At the scalar-relativistic MP2 level, an isolated neutral Fe–Pb atom pair (lowest electronic state found, head-on collision, by centre-of-mass energy) (remark: not checked against measurements; lacks spin-orbit coupling, which matters here; less sure, as one determinant describes the pair poorly) shows a distance of closest approach at 10 eV of 1.676 angstrom and a distance of closest approach at 30 eV of 1.433 angstrom.
At the r2SCAN-D4//ωB97X-D3(BJ) level, the gas-phase dissociative ionization e⁻ + BiMe → Bi⁺ + CH3 + 2 e⁻ (remark: not checked against measurements; an atom's spin-orbit lowering may be too small) shows a thermodynamic energy threshold E$_{thr}$ at 0 K of 9.14 eV.
According to BEEF-vdW on rescaled rev-vdW-DF2 geometries, Ti substituting for one Rh atom 0.7 Å beneath the stepped Rh(211) surface (remark: the same calculation in rev-vdW-DF2 missed its lab check on pure metals) has a Ti-for-Rh substitution energy vs. solid titanium and rhodium of -2.34 eV and an E$_{segr}$ from a like site at 4.5 Å depth to this site (negative if exothermic) of -0.12 eV.
At the DFT-r2SCAN level, sigma-9 (114)[1$\bar{1}$0] symmetric tilt grain boundary in bcc Mo containing Re (most stable site, one solute atom per 0.84 nm²) shows a nearest Mo neighbour distance from the Re solute of 2.54 angstrom, an atoms-in-molecules (AIM) charge of the Re solute atom of -0.96 e and a site volume of the Re solute from Voronoi tessellation of 14.8 Å³.
According to DFT-r2SCAN, an In atom (with a share of the trapped electrons; neighbours O at 2.13, 2.14, 2.21 and 2.24 Å; nearest metal In at 2.81 Å; 1.72 Å from the defect) at an O vacancy (charge 0; the missing O was bonded to 2 In and 1 Ga; nearest metals In at 1.7 Å, In at 1.8 Å, Ga at 2.2 Å, Ga at 2.9 Å and In at 3.4 Å) in a-InGaZnO$_{4}$ at a low density of 5.24 g/cm³ (remark: such values missed their lab check, which had only other elements; a learned potential made the glass) has a ¹¹⁵In C_Q of -183 MHz and a quadrupolar asymmetry of 0.57.
At the B2GP-PLYP-D3(BJ)//ωB97X-D3(BJ) level, gaseous BH3(OH2) (name: aquatrihydridoboron) (remark: not checked against measurements; the ion is at best metastable; a dipole-bound anion wouldn't show in this basis) shows an AEA (anion consists of loosely bound fragments) of -0.01 eV.
According to transition-state theory on r2SCAN+rVV10, tetrakis(ethylmethylamido)hafnium adsorbed on a full inhibitor layer of acetic acid (bound by AcOH + OH* → C2H3O2* + H2O; 6.7 per nm²), less one molecule per cell, on amorphous HfO$_{2}$ surface with an OH density of 6.7 nm⁻² (1.19 nm² cell, gas at 10 Pa) (remark: not checked against measurements; crowded by its periodic images; one patch of a glass that a learned potential made; with estimated vibrations) has a log10(θ) at adsorption-desorption equilibrium for the intact molecule, 250 °C, reactions ignored of -11.4.
At the optB88-vdW//r2SCAN+rVV10 level, bis(tert-butylimido)bis(dimethylamido)molybdenum adsorbed on a full inhibitor layer of acetylacetone (enol) (bound by Hacac + NH2* → C5H7O2* + NH3; 3.4 per nm²), less one molecule per cell, on NH$_{2}$/NH-terminated amorphous Si$_{3}$N$_{4}$ (4.3 NH$_{2}$/nm², 4.3 NH/nm²) (1.16 nm² cell) (remark: not checked against measurements; crowded by its periodic images; one patch of a glass that a learned potential made; the slab has a lower form) shows a ΔE$_{ads}$ for the molecularly adsorbed state (negative = stable) of -1.22 eV.
At the ωB97M-V//r2SCAN+rVV10 with a CCSD(T) cluster correction level, the etch step (*O)2SiF2 + HF(g) → (*O)SiF3 + *OH (HF breaking the Si-O back bond) on hydroxylated α-quartz SiO$_{2}$(0001) surface with a geminal silanol density of 9.7 OH/nm² (1.44 nm² cell) (remark: r2SCAN+rVV10 missed its lab check on barriers; a higher saddle may lie on the way) shows a barrier height measured from the adsorbed state of 1.69 eV, a transition-state energy vs. reactants at infinite separation of 1.06 eV and a reverse barrier of 1.13 eV.
At the DFT-HSE06 level, O vacancy near the amorphous HfO$_{2}$/amorphous In$_{3}$GaZn$_{2}$O$_{8}$ interface (0.1 Å into the amorphous HfO2 from interface 1, at a site bonded to 2 Hf + 1 Zn, Fermi level at the VBM of amorphous In3GaZn2O8, against O2 molecules) (remark: one site in one model; not converged with the cell's size; a lower structure may be missing; not checked against measurements) shows a formation energy (q = +2) of -1.78 eV.
According to r2SCAN+rVV10, ZrO$_{2}$:Sr (Pca2₁, 3.12% cation-site substitution, 1.56% of O sites vacant for charge balance) ((111) film at 0% biaxial strain, one quasi-random Zr31SrO63 cell, uniform polarization reversal with oxygen crossing the cation planes, through Pbcm) (remark: not checked against measurements) has an energy barrier for polarization reversal of 129.5 meV per formula unit, an E$_{reversed}$ − E$_{initial}$ (dopants fixed in place) of -0.1 meV per formula unit, a spontaneous polarisation along c, taken as half the switched charge of 64.5 μC/cm2 and an out-of-plane P$_{s}$ of 37.6 μC/cm2.
At the DFT-r2SCAN level, a-In-Ga-O (In:Ga = 1:1) containing an H_i defect (charge +1, as a hydroxyl whose O is bonded to In at 2.18 Å, In at 2.22 Å, In at 2.38 Å, with the next O 2.14 Å from H) (remark: a learned potential made the glass; this method's wavenumbers just missed their lab check) shows a ν_O-H (harmonic) of 3499 cm^-1, a length of the O–H bond of 0.980 angstrom and a Bader charge on H of 0.61 e.